G₀W₀@r2SCAN (with r2SCAN's spin-orbit coupling added) predicts that LiAsTe2 (R-3m) has a calculated Eg^dir (G0W0+SOC) of 1.40 eV and a calculated G₀W₀+SOC gap difference Eg(direct) − Eg(fundamental) of 0.29 eV.